Simulation summary

* diamond cubic Si (Fd-3m), B on Si's site next to S on Si's site, charge +1, C3v symmetry: PBEsol at r2SCAN's lattice average B–Si bond length (3 bonds of the defect B, 64-site supercell, single k-point) 2.037 angstrom, average S–Si bond length (3 bonds of the defect S, 64-site supercell, single k-point) 2.337 angstrom
* 4H-silicon carbide, B–O defect pair (BC–OC), 4H polytype, charge +1, Cs symmetry: HSE06 at r2SCAN's lattice average B–Si bond length over 3 bonds to the defect B 1.889 angstrom, average O–Si bond length over 3 bonds to the defect O 1.916 angstrom